Computed values

Q: What does DFT (r2SCAN) give for EuCo₂As₂ (I4/mmm)?
A: The average volume per atom is 16.8 Å3/atom.

Task: estimate the hybrid DFT (HSE06) result for yellow thallium iodide.
Answer: calculated energy band gap 2.62 eV
Experimentally, it has a band gap of 2.8 eV.

Task: estimate the r²SCAN+rVV10 result for an indium oxide(0001) slab (P3̄m1).
Answer: valence band maximum below the vacuum level 7.75 eV
Experimentally, In2O3 (Ia-3) has an ionisation energy of 8.15 eV.

Task: estimate the DFT (r2SCAN) result for BaAl3 (R-3m).
Answer: D_calc 3.82 g/cc, energy relative to competing phases 77 meV per atom, energy of cohesion 3.42 eV atom⁻¹ and density of states at the Fermi energy 0.40 per eV per atom